Calculated properties

When trigonal GaYBN3 in No. 156 is calculated with PBE, the mass density is 4.912 g/cm3, the mean nearest-neighbour distance is 1.821 Å, the length of lattice vector a is 3.229 Å, the c lattice constant is 15.83 Å and the average of the 4 shortest interatomic distances from the Y site is 2.167 Å.

We ran r2SCAN on hexagonal Mg14ZnSb in No. 187 and found that its mass density is 2.512 g/cm3 and its mean nearest-neighbour distance is 3.085 Å.

When tetragonal CaSrGe2O6 in No. 123 is calculated with PBE, the mass density is 5.503 g/cm3, the mean nearest-neighbour distance is 2.058 Å, the length of lattice vector a is 3.819 Å, the c lattice constant is 7.633 Å and the average of the 12 shortest interatomic distances from the Ca site is 2.676 Å.

We ran PBEsol on trigonal Ga2InBi3 in No. 164 and found that its mass density is 9.238 g/cm3, its mean nearest-neighbour distance is 3.071 Å, its length of lattice vector a is 5.454 Å, its c lattice constant is 6.150 Å and its average of the 14 shortest interatomic distances from the Ga site is 3.492 Å.

When rhombohedral Ti4C3 in No. 166 is calculated with PBE, the mass density is 4.249 g/cm3, the mean nearest-neighbour distance is 2.081 Å, the length of lattice vector a is 3.544 Å, the c lattice constant is 24.53 Å and the average distance from the Ti site to the atoms in its nearest-neighbour shell is 2.068 Å.

We ran PBE+D3(BJ) on W3MoSe8 in Pmm2 and found that its mass density is 8.922 g/cm3, its mean nearest-neighbour distance is 2.533 Å, its length of lattice vector a is 3.280 Å, its cell length b is 12.77 Å, its c lattice constant is 5.682 Å and its average of the 3 shortest interatomic distances from the Se site is 2.534 Å.

When trigonal Ge2S2SeTe in No. 156 is calculated with PBE+D3(BJ), the mass density is 5.249 g/cm3, the mean nearest-neighbour distance is 2.546 Å, the length of lattice vector a is 3.487 Å, the c lattice constant is 12.49 Å and the average of the 6 shortest interatomic distances from the Ge site is 2.603 Å.

When AuCu3-type MgPd3 is calculated with PBEsol, the mass density is 9.574 g/cm3, the mean nearest-neighbour distance is 2.762 Å, the length of lattice vector a is 3.906 Å and the average of the 12 shortest interatomic distances from the Mg site is 2.762 Å.

When cubic aluminum fluoride in No. 221 is calculated with PBE, the mass density is 2.893 g/cm3, the mean nearest-neighbour distance is 1.820 Å, the length of lattice vector a is 3.640 Å and the average of the 6 shortest interatomic distances from the Al site is 1.820 Å. As measured, AlF3 (R-3c) has a density of 3.07 g/cm³ (288 to 298 K).

When B2 WMo in Pm-3m (-0.75% biaxial strain in the (001) plane) is calculated with PBE, the mass density is 14.73 g/cm3, the mean nearest-neighbour distance is 2.736 Å, the minimum first-shell coordination distance d_min of W is 2.736 Å, the longest W–X distance (X = first-shell neighbor) is 2.736 Å and the (001) out-of-plane strain is 0.567 %.

When ScAlB2N4 in Pm is calculated with PBE, the mass density is 3.175 g/cm3, the mean nearest-neighbour distance is 1.606 Å, the length of lattice vector a is 4.798 Å, the cell length b is 2.772 Å, the c lattice constant is 5.886 Å and the lattice angle β of the conventional cell is 92.06 °.

When InGa4AlAs6 in R3 is calculated with PBEsol, the mass density is 5.119 g/cm3, the mean nearest-neighbour distance is 2.463 Å, the length of lattice vector a is 6.997 Å, the c lattice constant is 19.97 Å and the average of the 4 shortest interatomic distances from the As site is 2.483 Å.

When antiperovskite Ca3SnO in Pm-3m (-1.5% biaxial strain in the (001) plane) is calculated with PBE, the mass density is 3.819 g/cm3, the mean nearest-neighbour distance is 2.592 Å, the minimum first-shell coordination distance d_min of O is 2.383 Å, the longest O–X distance (X = first-shell neighbor) is 2.441 Å and the (001) out-of-plane strain is 0.892 %.

When hexagonal tricobalt nitride in No. 182 is calculated with PBE (remark: doubtful), the mass density is 8.145 g/cm3. When Co3N (hexagonal close-packed) is measured, the density is 7.92 g/cm³.

When orthorhombic TaMo3 in No. 65 is calculated with PBEsol, the mass density is 12.27 g/cm3, the mean nearest-neighbour distance is 2.703 Å, the length of lattice vector a is 3.164 Å, the cell length b is 4.508 Å, the c lattice constant is 8.897 Å and the average of the 8 shortest interatomic distances from the Mo site is 2.735 Å.

We ran PBEsol on La2Co2I in P-6m2 and found that its mass density is 7.186 g/cm3, its mean nearest-neighbour distance is 2.786 Å, its length of lattice vector a is 3.971 Å, its c lattice constant is 8.841 Å and its average of the 3 shortest interatomic distances from the Co site is 2.293 Å.

We ran PBE on SiO2 in P3121 (at 9 GPa) and found that its mass density is 2.971 g/cm3, its mean nearest-neighbour distance is 1.616 Å and its shortest Si–X distance (X any atom) is 1.616 Å. Experiment gives SiO2 (β-quartz (low-temperature form, trigonal), P3121) at ambient pressure a density of 2.65 g/cm³ (293 K).

We ran PBE on cubic lead zirconate in No. 221 (relaxed from Pmmm) and found that its mass density is 7.892 g/cm3, its mean nearest-neighbour distance is 2.262 Å, its length of lattice vector a is 4.177 Å and its shortest Pb–X distance (X any atom) is 2.954 Å. Measurements on it find a density of 7.9826 g/cm³ (cubic perovskite, 520 K, X-ray density from lattice constant) and a = 4.16 Å (cubic perovskite, paraelectric, 523 K).

When tetragonal GaSr2VO6 in No. 123 is calculated with PBE, the mass density is 5.465 g/cm3, the mean nearest-neighbour distance is 2.059 Å, the length of lattice vector a is 3.888 Å, the c lattice constant is 7.879 Å and the average of the 6 shortest interatomic distances from the Ga site is 1.999 Å.

When LuGaAl2O6 in R3 is calculated with PBE, the mass density is 6.428 g/cm3, the mean nearest-neighbour distance is 1.941 Å, the length of lattice vector a is 5.108 Å, the c lattice constant is 13.54 Å and the average of the 6 shortest interatomic distances from the Lu site is 2.213 Å.

When trigonal VSi3C4 in No. 156 is calculated with PBEsol, the mass density is 3.583 g/cm3, the mean nearest-neighbour distance is 1.894 Å, the length of lattice vector a is 3.097 Å, the c lattice constant is 20.45 Å and the average of the 4 shortest interatomic distances from the V site is 1.932 Å.

When parascandolaite (potassium magnesium fluoride) (+3.6% equibiaxial strain in (001)) is calculated with PBE, the mass density is 2.871 g/cm3, the mean nearest-neighbour distance is 2.208 Å, the minimum first-shell coordination distance d_min of Mg is 1.982 Å, the longest Mg–X distance (X = first-shell neighbor) is 2.096 Å and the (001) out-of-plane strain is -2.040 %. Experimentally, unstrained KMgF3 (perovskite, Pm-3m) has a density of 3.15 g/cm³ (single crystal, 293 K, bulk density).

We ran PBE on trigonal sulfur in No. 154 and found that its mass density is 1.647 g/cm3, its mean nearest-neighbour distance is 2.081 Å, its c lattice constant is 4.422 Å and its average of the 2 shortest interatomic distances from the S site is 2.081 Å. In the lab, S (octahedral (orthorhombic), Fddd) shows a density of 2.07 g/cm³ (273 K).

We ran PBEsol on orthorhombic ordered Zr0.25Hf0.75O2 in No. 65 and found that its mass density is 8.329 g/cm3, its mean nearest-neighbour distance is 2.085 Å, its length of lattice vector a is 6.835 Å, its cell length b is 6.842 Å, its c lattice constant is 6.435 Å and its average of the 6 shortest interatomic distances from the Hf site is 2.085 Å.